{"formula": "Ti₂Co₄NiIr", "sg": "P4/mmm, #123", "case": "lattice fixed to that of Ti₂Co₄IrPt", "xc": "r2SCAN-L", "density of states within about 0.2 eV of the Fermi level [states/eV per atom]": 0.977, "spin polarisation near the Fermi level [%]": -75.59, "largest spin moment on one atom [μB]": 1.246}
{"formula": "SnInO4", "sg": "I-4m2", "case": "-3.6% biaxial strain in the (110) plane", "xc": "r²SCAN", "density of states within about 0.2 eV of the Fermi level [states/eV per atom]": 1.083, "energy relative to the unstrained cell [meV/atom]": 11.81, "mean in-plane stress, positive in tension [GPa]": -3.542}
{"formula": "CoAuCu₃In", "sg": "P3m1, #156", "case": "lattice fixed to that of PdAuCu₃In", "xc": "HSEsol", "density of states within about 0.2 eV of the Fermi level [states/eV per atom]": 0.275, "spin polarisation near the Fermi level [%]": -11.71, "largest spin moment on one atom [μB]": 2.019}
{"formula": "RuAgCu₂", "sg": "P2/m, #10", "xc": "MS2", "density of states within about 0.2 eV of the Fermi level [states/eV per atom]": 0.428, "mean Fermi velocity [10⁵ m/s]": 4.985}